* wurtzite GaN [P63mc], interstitial F next to interstitial F, charge -1, spin 1/2, about Cs symmetry, nucleus: N with 4 Ga at 1.92 to 1.97 Å, 2.76 Å from the atom with the most spin: hybrid DFT (HSE06) isotropic ¹⁴N hyperfine coupling a 2.07 MHz, axial ¹⁴N hyperfine coupling b (A∥ = a + 2b) 1.19 MHz, quadrupole coupling eQVzz/h of ¹⁴N -0.63 MHz, field-gradient asymmetry η 0.21, net spin on the atom (in its Voronoi cell) 0.016 electrons, net s spin on the atom (in its PAW sphere) 0.001 electrons
* aluminum nitride AlN, N monovacancy, charge +2, spin 1/2, about C3v symmetry, nucleus: N with 4 Al at 1.84 to 1.91 Å, 1.84 Å from the atom with the most spin, mean of 3 alike: DD-PBE0 on HSE06 geometries isotropic ¹⁴N hyperfine coupling a 5.20 MHz, axial ¹⁴N hyperfine coupling b (A∥ = a + 2b) 1.69 MHz, quadrupole coupling eQVzz/h of ¹⁴N 0.46 MHz, net spin on the atom (in its Voronoi cell) 0.031 electrons
* beta-Si3N4 [P63/m], Al on Si's site, charge 0, spin 1/2, about Cs symmetry, nucleus: N with 3 Si at 1.74 to 1.76 Å, 2.82 Å from the atom with the most spin, mean of 2 alike: r2SCAN on HSE06 geometries (remark: in a test radical the isotropic part was over 25% off the all-electron value) isotropic ¹⁴N hyperfine coupling a 9.04 MHz, axial ¹⁴N hyperfine coupling b (A∥ = a + 2b) 6.41 MHz
* indium gallium zinc oxide InGaZnO4 [P2/m, No. 10], F at the O position adjacent to N at the O position, Ga and Zn ordered in rows, charge +1, spin 1/2, on the O site with 2 Ga and 2 Zn at a mean 2.03 Å and the O site with 3 In and 1 Zn at a mean 2.12 Å, about Cs symmetry, nucleus: N with 2 Ga at 1.92 Å and 1 Zn at 1.95 Å, part of the defect and with the most spin: r2SCAN on HSE06 geometries (remark: in a test radical the isotropic part was over 25% off the all-electron value) isotropic ¹⁴N hyperfine coupling a 60.0 MHz, axial ¹⁴N hyperfine coupling b (A∥ = a + 2b) 39.3 MHz